DFT results

Formula	Space group	Case	Method	Result
Hf3Ti3GeSi2(10-10)	P-62m	18.1 Å thick film	hybrid DFT (HSE06)	DOS near EF (about ±0.2 eV) 0.492 states/eV per atom
CrAu8	I4/mmm	-	r2SCAN+rVV10	DOS near EF (about ±0.2 eV) 0.300 states/eV per atom; spin polarization around the Fermi energy -11.10 %; largest on-site spin moment 3.974 Bohr magnetons
Zr4RuRh(101)	P4/mmm	12.5 Å thick film	r2SCAN+SOC	DOS near EF (about ±0.2 eV) 0.823 states/eV per atom
Ag5Al4	I4/mmm	-	PBEsol+D3(BJ)	DOS near EF (about ±0.2 eV) 0.343 states/eV per atom